compound & case & functional & remark & log10 of the rate constant for desorption in s⁻¹ at 200 °C & log10 of the rate constant for desorption in s⁻¹ at 300 °C & log10 of the rate constant for desorption in s⁻¹ at 400 °C \\
\hline
RhCp(CO)2 adsorbed on Rh(100) & - & detailed balance with unit sticking on rev-vdW-DF2 & this method missed its lab check on binding energies; an adsorbate's ring lies on the surface, and has nearly left its metal & -25.5 & -17.8 & -12.4 \\
Al(C2H5)2(EtCp) adsorbed on Al-terminated Ni2Al3(10-11) & - & detailed balance with unit sticking on optB88-vdW//rev-vdW-DF2 & the same calculation in rev-vdW-DF2 missed its lab check on binding energies; an adsorbate's ring lies on the surface, and has nearly left its metal & -4.2 & -0.2 & 2.6 \\
CH3NH2 adsorbed on Al-terminated NiAl(100) & - & detailed balance with unit sticking on optB88-vdW//rev-vdW-DF2 & the same calculation in rev-vdW-DF2 missed its lab check on binding energies & 1.8 & 4.3 & 6.1 \\
AlH2(acac) adsorbed on Al/Cu-terminated θ-CuAl2(101) & acac: acetylacetonate & detailed balance with unit sticking on r²SCAN+rVV10//rev-vdW-DF2 & the same calculation in rev-vdW-DF2 missed its lab check on binding energies & 0.2 & 3.6 & 6.0 \\